{"formula": "a-SiOCN containing 11 at.% H (Si40O40N18C10H14 cell)", "case": "reaction Si-O + HBr → Si-Br + H-O of one molecule with one Si-O bond, at the bond with the lowest transition state found", "xc": "PBE0-D3(BJ) on r2SCAN+rVV10 geometries", "remark": "barely checked against measurements; the glass is a bond-switching model; probably about 0.2 eV too low, to judge by coupled cluster on molecules", "activation energy relative to the molecule's lowest-energy state next to the bond [eV]": 0.93}
{"formula": "α-cristobalite SiO2(101) surface with a single-silanol density of 4.9 nm⁻²", "case": "reaction O-SnMe(NMe2)2* + O3 → O-Sn(NMe2)2(OOOMe)* (oxidant's insertion; following O-H* + SnMe(NMe2)3 → O-SnMe(NMe2)2* + HNMe2; the grafted Sn is bonded to one O of the surface), 1.63 nm² cell", "xc": "RPBE//r2SCAN+rVV10", "remark": "not checked against measurements; a spin crossing wasn't calculated; a structure isn't fully relaxed; its electronic state is in doubt; one determinant describes ozone poorly; the surface has already gained unpaired spins", "Ea from the adsorbed state [eV]": 1.00}
{"formula": "clean TiN(100)", "case": "etch step *NH2 + *NH → *N + NH3(g) (NH3 forming from NH2 and a neighbouring NH; once the site has reacted with 3 HBr), 1.16 nm² cell", "xc": "RPBE//r2SCAN+rVV10", "remark": "not checked against measurements; a higher saddle may lie on the way; its electronic state is in doubt; the initial surface may have a lower form; the reference surface relaxed to a lower form; the saddle covers only a later part of the step", "Ea [eV]": 0.65, "overall activation barrier including product desorption (maximum energy increase from any state to a subsequent one) [eV]": 0.65}
{"formula": "glassy CaMgSi2O6", "case": "reaction Ca-O + NH3 → Ca-NH2 + H-O of one molecule with one Ca-O bond, at one 2.36 Å bond picked as typical, with the attacked Ca bonded to 6 O, and the leaving O to 1 Si, 1 Mg and 1 Ca at angles of 104° and 129° to the bond", "xc": "r2SCAN on r2SCAN+rVV10 geometries", "remark": "barely checked against measurements; a learned potential made the glass; other bonds change too; probably about 0.2 eV too low, to judge by coupled cluster on molecules; the search is unsure in glasses with a metal; includes the molecule's move from another atom, where it may react more easily; the attacked bond doesn't fully break", "activation energy relative to the molecule's lowest-energy state next to the bond [eV]": 2.43}